a-Ga-Zn-O (cation ratio Ga:Zn = 5:1), O atom (neighbours Ga at 1.84 Å (which has 3 O), Ga at 1.87 Å (4 O), Ga at 1.94 Å (5 O); 2.93 Å from the defect) at an O vacancy with one H 2.5 Å away (charge 0; as H on metal; the missing O was bonded to 2 Ga and 1 Zn; the metals nearest to the vacant site are Ga at 1.7 Å, Ga at 1.8 Å, Zn at 2.4 Å, Ga at 2.9 Å and Ga at 3.1 Å)
functional: r2SCAN
remark: a learned potential made the glass; this form is never the stable one in HSE06
s-orbital spin population in the atom's PAW sphere: 0.005 electrons
on-site p spin magnetisation within the PAW radius: 0.057 electrons

amorphous Ga-Zn oxide (Ga:Zn = 1:1), O atom (neighbours Ga at 1.87 Å (which has 3 O), Ga at 1.88 Å (4 O), Zn at 1.90 Å (3 O); 2.89 Å from the defect) at an O vacancy holding one H (charge 0; as H on metal; the missing O was bonded to 2 Ga and 2 Zn; nearest metals Zn at 1.8 Å, Ga at 2.1 Å, Zn at 2.6 Å, Ga at 2.8 Å and Zn at 3.1 Å)
functional: HSE06 on r2SCAN geometries
remark: a learned potential made the glass; it may ionize in a larger cell; this form is never the stable one in HSE06
s-orbital spin population in the atom's PAW sphere: 0.018 electrons
on-site p spin magnetisation within the PAW radius: 0.026 electrons

a-Ga-Zn-O (cation ratio Ga:Zn = 2:1), O atom (neighbours Ga at 1.84 Å (which has 4 O), Ga at 1.94 Å (4 O), Zn at 2.08 Å (4 O); 2.67 Å from the defect) at an O vacancy holding two H (charge +1; as H2; the missing O was bonded to 2 Ga and 2 Zn; nearest metals Ga at 2.2 Å, Ga at 2.3 Å, Zn at 2.3 Å, Zn at 2.4 Å and Zn at 3.4 Å)
functional: r2SCAN
remark: a learned potential made the glass; this form is never the stable one in HSE06
s-orbital spin population in the atom's PAW sphere: 0.008 electrons
on-site p spin magnetisation within the PAW radius: 0.040 electrons

a-In-Ga-O (cation ratio In:Ga = 1:5), Ga atom (neighbours O at 1.78, 1.83 and 1.90 Å; nearest metal Ga at 3.19 Å; 1.88 Å from the defect) at an O vacancy (charge +1; the missing O was bonded to 3 Ga; nearest metals Ga at 1.9 Å, Ga at 2.0 Å, Ga at 2.4 Å, Ga at 2.9 Å and In at 3.7 Å)
functional: r2SCAN
remark: a learned potential made the glass; this form is never the stable one in HSE06
s-orbital spin population in the atom's PAW sphere: 0.034 electrons
on-site p spin magnetisation within the PAW radius: 0.053 electrons
l = 2 spin population in the atom's PAW augmentation sphere: 0.013 electrons